Computed values

1. reaction Ru(EtCp)(dmpd)(g) + 7 N2H4(g) → Ru(s) + 14 HCN(g) + 17 H2(g), dmpd: 2,4-dimethylpentadienyl: RPBE//rev-vdW-DF2 (remark: this method missed its lab check, putting depositions too far uphill) electronic reaction energy 14.58 eV, reaction free energy with each gas at 1 bar (200 °C) -5.48 eV, reaction free energy with each gas at 1 bar (300 °C) -8.69 eV, reaction free energy with each gas at 1 bar (400 °C) -11.96 eV
2. otherwise clean 2×1 surface of fully strained Si0.75Ge0.25(001) on Si, in-plane strain −1.0%, reaction H* + H* → H2(g) (recombinative desorption) at neighbouring atoms of two dimers in one row (Si-H and Si-H), cell cross-section 2.36 nm² parallel to the surface: rev-vdW-DF2//r²SCAN+rVV10 (remark: not checked against measurements; one random arrangement of the alloy) reaction energy (to the separated products) 1.51 eV, reaction energy (to the adsorbed products, before desorption) 1.45 eV, desorption energy of the gaseous product 0.06 eV
3. zinc-blende AlP (F-43m), C on Al's site: r2SCAN meta-GGA distance from the C atom to its nearest neighbour, P (charge +1) 2.01 Å, displacement of the C atom from the lattice site (charge +1) 0.01 Å
4. α-Ga2O3, substitutional carbon on the oxygen site: HSE06 hybrid DFT distance from the C atom to its nearest neighbour, O (charge +4) 1.31 Å, displacement of the C atom from the lattice site (charge +4) 1.49 Å, distance from the C atom to its nearest neighbour, O (charge +2) 1.47 Å, displacement of the C atom from the lattice site (charge +2) 1.20 Å, distance from the C atom to its nearest neighbour, Ga (charge -1) 1.93 Å, displacement of the C atom from the lattice site (charge -1) 0.01 Å